Simulation summary

[DFT (PBEsol)] Pt5AuP in P4/mmm: C33 = 341.0 GPa, C44 = 48.34 GPa, Voigt-Reuss-Hill Poisson ratio ν_VRH = 0.388, polycrystalline P-wave velocity = 4.188 km/s, shear sound speed (polycrystalline) = 1.792 km/s, Debye temperature from elastic wave velocities = 242.8 K
[Hartree-Fock+SOC] KIrSe2 in P-3m1: C33 = 92.26 GPa, C44 = 26.61 GPa, Voigt-Reuss-Hill Poisson ratio ν_VRH = 0.229, polycrystalline P-wave velocity = 4.131 km/s, shear sound speed (polycrystalline) = 2.449 km/s, Debye temperature from elastic wave velocities = 276.6 K
[DFT (r2SCAN)] MgZn3C4N8 in R-3m: C33 = 418.0 GPa, C44 = 8.92 GPa, Voigt-Reuss-Hill Poisson ratio ν_VRH = 0.375
[r2SCAN+D3(BJ)] CS2 in P42/mnm, at 0.5 GPa: C33 = 13.49 GPa, C44 = 4.76 GPa, Voigt-Reuss-Hill Poisson ratio ν_VRH = 0.360
[rev-vdW-DF2] CaMgPF in P4/nmm: C33 = 87.19 GPa, C44 = 21.91 GPa, Voigt-Reuss-Hill Poisson ratio ν_VRH = 0.279, polycrystalline P-wave velocity = 6.105 km/s, shear sound speed (polycrystalline) = 3.382 km/s, Debye temperature from elastic wave velocities = 429.5 K
[DFT (r2SCAN)] AgCu2PS4 in I-42m: C33 = 93.21 GPa, C44 = 28.92 GPa, Voigt-Reuss-Hill Poisson ratio ν_VRH = 0.356, polycrystalline P-wave velocity = 5.009 km/s, shear sound speed (polycrystalline) = 2.367 km/s, Debye temperature from elastic wave velocities = 300.4 K
[DFT (PBEsol)] Ru3IrNiAl5 in P4mm: C33 = 358.8 GPa, C44 = 124.4 GPa, Voigt-Reuss-Hill Poisson ratio ν_VRH = 0.271, polycrystalline P-wave velocity = 6.454 km/s, shear sound speed (polycrystalline) = 3.619 km/s, Debye temperature from elastic wave velocities = 510.9 K
[DFT (r2SCAN)] Ti3Co4Ag in R-3m, in the unit cell of Ti3Co4Cu: C33 = 358.3 GPa, C44 = 54.42 GPa, Voigt-Reuss-Hill Poisson ratio ν_VRH = 0.382, polycrystalline P-wave velocity = 6.255 km/s, shear sound speed (polycrystalline) = 2.736 km/s, Debye temperature from elastic wave velocities = 400.0 K